compound  symmetry  functional  magnetization M [μ_B/atom]
LaO$_4$SbTh$_2$  P4/mmm  r2SCAN  0.00
Hf(HPO3)2  P-3m1  r2SCAN+rVV10  0.00
AcB$_4$Ir$_4$  P4$_2$/n  r2SCAN  0.00
F$_2$Sn  Fm$\bar{3}$m  r2SCAN  0.00
LaTiTa5Mo3  P4/nmm  r2SCAN  0.00
testibiopalladite (PdSbTe)  -  r2SCAN  0.00
O$_5$SbV  C2/c  r2SCAN+rVV10  0.00
NbSe2Cl2  P-1  r2SCAN+rVV10  0.00
AcAl$_{11}$GeN$_2$O$_{17}$  Cmc2$_1$  r2SCAN  0.00
CuRh$_3$Sn$_2$  Cmmm  PBEsol  0.00
CaRh2Ge2  I4/mmm  r2SCAN  0.00
HfPd  Pmma  r2SCAN+rVV10  0.00
Au$_2$Mg$_{10}$Pd$_{11}$  I4/mmm  r2SCAN  0.00
Pt4Al3Ge  R3  r2SCAN  0.00
ullmannite-type PdSbS  P213  r2SCAN+rVV10  0.00
CaRu$_2$Si$_2$  I4/mmm  r2SCAN+rVV10  0.00
Ga$_4$HfV$_2$  I4/mmm  r2SCAN  0.00
Ni$_2$SnTe$_2$  P6$_3$/mmc  r2SCAN  0.00
AlO$_2$Tl  Ima2  r2SCAN  0.00
AuLaSn  P6$_3$mc  r2SCAN+rVV10  0.00
Rh2Cu  Pmmn  PBEsol  0.00
FISr  R$\bar{3}$m  r2SCAN  0.00
RaO  P63/mmc  r2SCAN  0.00
ScPd3B  Pm-3m  r2SCAN+rVV10  0.00